First-principles data

## free-standing 1T-PtSe₂ monolayer with Sb at the Se site
HSE results
remark: such sites, shapes and spins missed their lab check
net spin moment (charge -1): 0.0 μB
distance from the Sb atom to its nearest neighbour, Pt (charge -1): 2.63 Å
Bader charge of the Sb atom (charge -1): 0.72 e

## hydrogen interstitial close to the amorphous HfO₂/amorphous Al₂O₃ interface, 4.6 Å into the amorphous Al2O3 from interface 2, bonded to 1 O at charge +1, bonded to 2 Al at charge -1
HSE results
remark: one site in one model
net spin moment (charge state +1): 0.00 μB
length of the H atom's shortest bond, to O (charge state +1): 1.023 Å
intrinsic atomic orbital (IAO) charge of the H atom (charge state +1): 0.38 e

## single-atom O adsorbate on free-standing puckered GeSe monolayer
HSE results
remark: the same atoms are lower as another defect; such sites, shapes and spins missed their lab check
net spin moment (charge +2): 0.0 μB
distance from the O atom to its nearest neighbour, Ge (charge +2): 1.75 Å
height of the O atom above the sheet's outer atomic plane (charge +2): 0.80 Å
Bader charge of the O atom (charge +2): -1.27 e
net spin moment (charge 0): 0.0 μB
distance from the O atom to its nearest neighbour, Ge (charge 0): 1.75 Å

## hydrogen interstitial close to the amorphous HfO₂/amorphous In₂O₃ interface, 6.8 Å into the amorphous In2O3 from interface 2, bonded to 1 O at charge +1, bonded to 2 In at charge -1
HSE results
remark: one site in one model
net spin moment (charge state 0): 1 μB
intrinsic atomic orbital (IAO) charge of the H atom (charge state 0): 0.07 e
largest Hirshfeld spin of one atom, on H (charge state 0): 0.44 μB

## V_O + H near the interface of a-Al₂O₃ on a-InGaZnO₄, 1.2 Å into the amorphous Al2O3 from interface 1
HSE results
remark: one site in one model; the passivant doesn't stay bonded at the defect
net spin moment (charge state +3): 0.00 μB
length of the H atom's shortest bond, to O (charge state +3): 0.964 Å
intrinsic atomic orbital (IAO) charge of the H atom (charge state +3): 0.39 e

## C vacancy near the SiO₂-covered polar faces of 4H-SiC, 3.8 Å into the 4H-SiC from interface 1, the Si face, (0001), of 4H-SiC against SiO2, at a site bonded to 4 Si
HSE results
remark: one site in one model
net spin moment (charge state -2): 0.00 μB
shortest distance across the vacancy, Si-Si (charge state -2): 2.49 Å

## free-standing graphene with a divacancy, in a periodic sheet of 70 atoms
r²SCAN+rVV10 results
net spin moment: 0.00 μB
radius of the widest straight channel through the sheet (to the nuclei): 1.77 Å
out-of-plane buckling: 0.00 Å
largest displacement of an atom as the defect relaxes: 0.34 Å

## hydrogen interstitial close to the amorphous HfO₂/amorphous SiO₂ interface, 0.5 Å into the amorphous SiO2 from interface 2, bonded to 1 O at charge +1, bonded to 1 Si at charge -1
HSE results
remark: one site in one model; the H stays a proton, with its electrons on the stack's own atoms
net spin moment (charge state 0): 1 μB
length of the H atom's shortest bond, to O (charge state 0): 0.988 Å
intrinsic atomic orbital (IAO) charge of the H atom (charge state 0): 0.39 e
largest Hirshfeld spin of one atom, on Hf (charge state 0): 0.37 μB

## a Si vacancy near the interface of HfO2/SiO2 on Si0.75Ge0.25(001) strained to Si, 1.7 Å into the Si0.75Ge0.25 from interface 1, the upper (001) face of Si0.75Ge0.25 against SiO2, at a site bonded to 1 Ge + 3 Si
HSE results
remark: one site in one model
net spin moment (charge state -4): 0.00 μB
shortest distance across the vacancy, Si-Si (charge state -4): 3.25 Å

## amorphous SiOₓ (x = 1.5) containing one interstitial Al atom, charge +1, mean over cells
r²SCAN results
remark: the glass is a bond-switching model
net spin moment (at the transition state of migration): 0 μB
distance from Al to its nearest atom (at the transition state of migration): 1.79 Å
strain energy of the glass (at the transition state of migration): 3.08 eV

## near-interface N-Si2 dangling bond in the Si₃N₄/Si(001) system, 0.1 Å into the amorphous Si3N4 from interface 2
HSE results
remark: one site in one model
net spin moment (charge state -1): 0.00 μB
length of the N atom's shortest bond, to Si (charge state -1): 1.634 Å
intrinsic atomic orbital (IAO) charge of the N atom (charge state -1): -1.14 e

## Ga dangling bond back-bonded to three N atoms near the interface of SiO₂ on the polar faces of GaN, 0.7 Å into the GaN from interface 1, the Ga face, (0001), of GaN against SiO2
HSE results
remark: one site in one model
net spin moment (charge state 0): 1 μB
length of the Ga atom's shortest bond, to N (charge state 0): 1.957 Å
intrinsic atomic orbital (IAO) charge of the Ga atom (charge state 0): 0.62 e
largest Hirshfeld spin of one atom, on Ga (charge state 0): 0.52 μB